Simulation summary

With ωB97X-D3(BJ), we obtain for the silyl-transfer reaction MoBr4 + SiH2Cl2 → Mo(SiHCl2)Br3 + HBr in the gas phase a new H–Br bond length in the second product of 1.42 angstrom and a H-Br Mayer BO (bond formed, product 2) of 0.99.
With ωB97X-D3(BJ), we obtain for the transition state of the gas-phase protolysis TaBr2F3 + HF → TaBrF4 + HBr (singlet path) a length of the developing hydrogen–bromine bond of 1.64 angstrom and a Mayer bond index for the forming H-Br bond of 0.57.